First-principles data

At the HSE06 (relaxed in HSE06) level, H at an interstitial site in amorphous In-Al-Zn oxide (In:Al:Zn = 3:1:2 at. ratio) (electron chemical potential at the CBM, ½H2 as the reservoir) (remark: a learned potential made the glass; not checked against measurements; some of its traps are shallow in r2SCAN, and may ionise in a larger cell) shows a σ of the defect formation energy E^f over all sampled sites for q = -1 of 0.33 eV.

According to DD-PBE0, H at an interstitial site in amorphous In-Ga-Sn oxide (In:Ga:Sn = 4:1:1 at. ratio) (electron chemical potential at the CBM, ½H2 as the reservoir) (remark: a learned potential made the glass; not checked against measurements; some of its traps are shallow in r2SCAN, and may ionise in a larger cell) has a σ of the defect formation energy E^f over all sampled sites for q = -1 of 0.62 eV.